DFT results

## HgP2 (P43212, No. 96), (001) slab, 14.7 Å thick film
HSE06 results
E_vac − E_CBM: 3.2 eV

## MgSe4Te2Zn5 (P31m, No. 157)
r2SCAN results
ΔEf: -0.8 eV/atom

## AlCu3La2 (P63/mmc, No. 194), (10-10) slab, 4.8 Å thick film
r2SCAN+SOC results
calculated band gap: 0.0 eV

## Cd5CuSTe6Zn (P1, No. 1), distant dopant pair
HSE06 results
calculated largest spacing between adjacent energy levels near the Fermi level: 1.273 eV
calculated ε(lowest unoccupied) − ε(highest occupied): 0.000 eV

## Sr2ZnPAs (Cmc21)
PET-OMat-S (machine-learned potential) results
Hill shear modulus: 26.69 GPa
Young's modulus (Voigt–Reuss–Hill average): 66.54 GPa
VRH Poisson's ratio: 0.246
longitudinal acoustic velocity (polycrystalline average): 4.291 km s⁻¹
transverse acoustic velocity vT in polycrystalline form: 2.490 km s⁻¹
Debye temperature from elastic constants: 275.1 K

## InGa2As3 (Pmm2)
HSE06 results
calculated largest spacing between adjacent energy levels near the Fermi level: 0.842 eV
calculated ε(lowest unoccupied) − ε(highest occupied): 0.842 eV

## Co4Sb12Sn (Im-3, No. 204), iron-on-cobalt substitution (Fe_{Co}), substituted fraction x = 1/8
r2SCAN results
remark: doubtful: the cells may differ in a second way, such as a distortion that only some of them made, so their differences needn't come from the stated change
mean density of states in a window of roughly ±0.4 eV centred on EF: 0.323 states/eV per atom

## Hf2IrMn (P4/mmm, No. 123), (110) slab, 6.7 Å thick film
r2SCAN results
mean density of states in a window of roughly ±0.2 eV centred on EF: 0.709 states/eV per atom
spin polarisation in the vicinity of the Fermi level: -37.97 %
largest local spin magnetic moment μ_spin: 3.531 Bohr magnetons